Calculated properties

We ran GGA-PBEsol on the point defect Sn_As in YPt5As (yttrium platinum arsenide) in P4/mmm (site fraction 1/4) and found that its DOS within ~0.4 eV of E_F is 0.220 states/eV per atom. We ran DFT-LDA on the (010) surface of In5P2Sb3 in Immm (5.8 Å film) and found that its DOS within ~0.2 eV of E_F is 0.656 states/eV per atom. We ran GGA-PBEsol on a (101) slab of CaRhSi (calcium rhodium silicide) in P4/nmm (14.0 Å thin film) and found that its E_surf is 1.4 J m⁻². We ran r²SCAN on the (100) surface of KSnH in Ama2 (7.0 Å film) and found that its ionisation energy is 2.6 eV.